Calculated properties

PET-MAD-S 1.6 (machine-learned potential) gives Tl2CaGeS4 (space group #121) a wavenumber of the lowest-lying optical phonon at the Brillouin zone centre (negative if imaginary) of 25.58 cm-1.